Computed values

perovskite KZnF3 in Pm-3m by GW (G0W0@r2SCAN) -> computed band-gap energy 8.41 eV
monoclinic CdSb2O4 in P2_1/m, No. 11 by DFT-HSE06 -> computed band-gap energy 3.28 eV
Ba2SrSb2 in Pnma by DFT-HSE06 -> computed band-gap energy 1.04 eV
Th3CuAl5 in P-62m by DFT-r2SCAN -> computed band-gap energy 0.00 eV